| Compound | Case | Functional | Remark | Passivation reaction energy (negative if exothermic) exchanging atoms with H2 molecules and O2 molecules (Fermi level at mid-gap of 4H-SiC) [eV] | Passivation reaction energy (negative if exothermic) from H2O (Fermi level at mid-gap of 4H-SiC) [eV] |
|---|---|---|---|---|---|
| O vacancy with added H and OH near the interface of SiO2 on the polar faces of 4H-SiC | 0.9 Å into the amorphous SiO2 from interface 1, the Si face, (0001), of 4H-SiC against SiO2 | HISS | one site in one model; a lower structure may be missing; not checked against measurements | -4.85 | -2.09 |